Calculations on a (101)-oriented surface of titanium tantalum carbide Ti3Ta2C4 [C2/m] with r²SCAN yield a work function of 4.25 eV. Calculations on the (100) surface of TaMo2Be2 [P4/mbm] with r²SCAN yield a work function of 4.19 eV. With r2SCAN+rVV10, we obtain for Pt2Mo-type MoNi2 (015) (spin polarisation off) a work function of 4.97 eV. Calculations on the (100) surface of Rb5Sb2As2 [C2/m] with r²SCAN yield a work function of 1.47 eV. Calculations on a (131)-oriented surface of rhodium hafnium silicide Rh2HfSi [Cmcm] with r²SCAN yield a work function of 4.25 eV. With r2SCAN+rVV10, we obtain for a (001)-oriented surface of Hf2Hg intermetallic [I4/mmm] a work function of 4.14 eV. With r²SCAN, we obtain for a (0001)-oriented surface of zirconium iron germanide ZrFe6Ge6 [P6/mmm] a work function of 5.13 eV. With r2SCAN+rVV10, we obtain for a (10-10)-oriented surface of Ta8Ir intermetallic [R-3] a work function of 4.84 eV. Calculations on a (031)-oriented surface of Y3Pt intermetallic [Pnma] with r²SCAN yield a work function of 3.34 eV. Calculations on a (113)-oriented surface of samarium copper antimonide SmCuSb2 [P4/nmm] with GGA-PBEsol yield a work function of 4.18 eV. Calculations on the (2-1-14) surface of FeTi3S6 [P-31c] with r²SCAN yield a work function of 4.95 eV. Calculations on a (201)-oriented surface of strontium copper arsenide SrCu3As2 [C2/m] with r²SCAN yield a work function of 3.82 eV. With r²SCAN, we obtain for a (001)-oriented surface of Mg2In6Sn intermetallic [P-1] a work function of 4.16 eV. Calculations on La3As2Cl (103) [Immm] with r²SCAN yield a work function of 2.57 eV. Calculations on a (112)-oriented surface of strontium palladium arsenide SrPd2As2 [I4/mmm] with GGA-PBEsol yield a work function of 3.95 eV. With r²SCAN, we obtain for a (111)-oriented surface of MnRhZn6 intermetallic [P4/mmm] a work function of 4.34 eV.